{"compound": "monoclinic AgAuAs2O6", "space_group": "C2/c, monoclinic", "method": "DFT-PBE", "mean separation ⟨d⟩ between silver and its 2 closest neighbors [Å]": 2.234, "mean separation ⟨d⟩ between gold and its 2 closest neighbors [Å]": 2.013}
{"compound": "orthorhombic Cs4Ag3AuO4", "space_group": "Fmm2, orthorhombic", "method": "DFT-PBEsol", "mean separation ⟨d⟩ between silver and its 2 closest neighbors [Å]": 2.039}